Task: estimate the r2SCAN result for the (11-20) surface of Zr4C3P [R-3m] (8.4 Å film).
Answer: calculated band gap 0.00 eV

Q: What does HISS+SOC give for Bi2Ca3NaH [Immm, #71]?
A: The calculated band gap is 1.25 eV.